wurtzite gallium(III) nitride in P63mc, hexagonal, defect pair of substitutional Be on the Ga site and substitutional P on the N site (BeGa–PN), charge 0, spin 1/2, about Cs symmetry, nucleus: Ga with 3 N at 1.92 to 1.94 Å and 1 P at 2.24 Å, 2.24 Å from the atom with the most spin, mean of 2 alike by PBEsol on HSE06 geometries (remark: the sign means little, as η is near 1) -> nuclear quadrupole coupling constant (NQCC) of gallium-69 -6.08 MHz
monoclinic gallia, defect pair of substitutional Be on the Ga site and a vacancy on the O sublattice (BeGa–VO), charge 0, spin 1/2, on the Ga site with 4 O at a mean 1.84 Å and the O site with 3 Ga at a mean 1.91 Å, about Cs symmetry, nucleus: Ga with 4 O at 1.83 to 1.88 Å, 3.42 Å from the atom with the most spin by DD-PBE0 on HSE06 geometries (remark: this charge is never the stable one) -> nuclear quadrupole coupling constant (NQCC) of gallium-69 16.7 MHz, local spin population from Voronoi analysis 0.015 electrons